Within LDA, Cs₅CuSb₂ (R3̄m, rhombohedral) is found to have a calculated electronic band gap of 0.51 eV.